Simulation summary

At the DFT-PBEsol level, S substituting for Ni at the coincidence interface of Pnma NiSi(010) with Ta-terminated WC-type TaN(0001) (one solute per 1.42 nm² of interface, lattice-matched at 5:19 surface cells with a 7.4° twist, mismatch strain of 3.5% and -3% taken up by TaN) (remark: the same calculation in r2SCAN missed its lab check; an idealized interface, with no sites tried inside the TaN; the conductor would break within itself first) shows a change in Griffith work of interfacial separation per solute atom (Rice-Wang, negative if embrittling), solute on the TaN fracture surface of -3.39 eV.